First-principles data

[r²SCAN] Tl2Y2SSe3 (P3m1): hole effective mass (harmonic mean over directions) = 0.314 m_e
[r²SCAN] Ti3Si (Pm-3n): DOS near EF (about ±0.2 eV) = 1.407 states/eV per atom